Simulation summary

formula & system & functional & remark & result \\
\hline
Si(001)/NiSi$_{2}$(001) heterointerface with Sb atoms occupying Si sites & 0.84 × 10¹⁴ atoms per square centimeter & r2SCAN & an idealized interface; this method failed its lab check & E(impurity at interface) − E(impurity in bulk Si) -0.27 eV; E$_{seg}$ (relative to bulk NiSi$_{2}$) -1.27 eV \\
In(101) on TiO2(101) (rutile structure) & - & r²SCAN+rVV10 & - & interfacial separation 2.26 Å \\